DFT results

| Compound | Space group | Theory | ΔE_f [eV/atom] |
|---|---|---|---|
| IrNa2N | P3121, No. 152 | r2SCAN | -0.16 |
| MgRa2H2S2 | I4/mmm, No. 139 | HSE06 | -1.31 |
| Zr6In2C3Bi4 | C2/m, No. 12 | r2SCAN | -0.64 |
| PdRhLaP | Cmcm, No. 63 | r2SCAN | -1.15 |